r2SCAN+D4 gives LaBiO2Cl2 in P4/nmm a minimum optical phonon frequency at q = 0 of 19 1/cm and an ω_max(Γ) with LO–TO splitting of 536 1/cm.